Q: What does HSE06 on r²SCAN geometries give for an H atom (neighbours Zn at 1.71 Å (which has 3 O), In at 1.84 Å (5 O); nearest O at 2.43 and 2.69 Å) at interstitial H (charge -1; as H on metal; nearest metals Zn at 1.7 Å, In at 1.8 Å, In at 2.7 Å, Zn at 3.3 Å and In at 3.4 Å) in a-InGaZnO (In:Ga:Zn = 1:3:6) (remark: such values missed their lab check, which had only other elements; a learned potential made the glass; usually not the lowest form at this charge)?
A: The NQCC C_Q for ²H is 0.076 MHz and the EFG asymmetry parameter η is 0.18.

Q: What does a collision-limit estimate on r²SCAN-D4//PBE0-D3(BJ) give for the gas-phase reaction MnH(CO)5 → Mn(CO)5 + H (remark: not checked against measurements)?
A: The log10 of the upper-bound first-order rate constant (s⁻¹) in the high-pressure limit at 200 °C is -13.0, the log10 of the upper-bound first-order rate constant (s⁻¹) in the high-pressure limit at 300 °C is -7.8 and the log10 of the upper-bound first-order rate constant (s⁻¹) in the high-pressure limit at 400 °C is -4.1.